Calculated properties

Ti4CuZn (space group P4/mmm)
functional: DFT-PBEsol
remark: without LO-TO splitting
highest phonon wavenumber at q = 0 (without LO–TO splitting): 288 1/cm